In8Te2Se3S3 in P3m1 | HSEsol | calculated bandgap: 0.83 eV
NiPdCoFe₃ in No. 38, ε_[001] = +0.75%, uniaxial | DFT-PBEsol | distance from Pd to its farthest first-shell neighbor: 2.600 Å | average lateral strain: -0.297 %
Hf₂CaO₅ in No. 63 | DFT (LDA) | me*: 2.03 m₀
ordered PbZr₀.₅Ti₀.₅O₃ in No. 225 | TPSS | cell volume per atom: 13.4 Å3/atom